Calculated properties

## vertical HgI2/ZrNCl heterostructure of monolayers
r²SCAN+rVV10 with HSE06 band edges results
electron barrier from the lower sheet into the upper: 0.613 eV

## vertical GeH/PtSe2 heterostructure of monolayers
r²SCAN+rVV10 with HSE06 band edges results
electron barrier from the lower sheet into the upper: 0.954 eV

## CdI2 on WSSe
r²SCAN+rVV10 with HSE06 band edges results
electron barrier from the lower sheet into the upper: -0.236 eV

## vertical CdPSe3/WSTe heterostructure of monolayers
r²SCAN+rVV10 with HSE06 band edges results
electron barrier from the lower sheet into the upper: -0.872 eV

## WS2 on Mo0.75W0.25S2
r²SCAN+rVV10 with HSE06 band edges results
electron barrier from the lower sheet into the upper: 0.269 eV

## vertical SrFI/PtSTe heterostructure of monolayers
r²SCAN+rVV10 with HSE06 band edges results
electron barrier from the lower sheet into the upper: 1.90 eV

## vertical LaOCl/Bi2Se3 heterostructure of monolayers
r²SCAN+rVV10 with HSE06 band edges results
electron barrier from the lower sheet into the upper: 3.25 eV

## vertical PtTeS/ZrNBr heterostructure of monolayers
r²SCAN+rVV10 with HSE06 band edges results
electron barrier from the lower sheet into the upper: -0.834 eV